Simulation summary

Calculations on Cd substituting for Zn in LaAuZnAs2 in P3m1 (1 in 9) with HSE06 yield an electronic density of states near the Fermi level (within about 0.4 eV) of 0.033 states/eV per atom.
With LDA, we obtain for Ag$_{3}$O$_{4}$ in P2$_{1}$/c an electronic density of states near the Fermi level (within about 0.4 eV) of 0.431 states/eV per atom.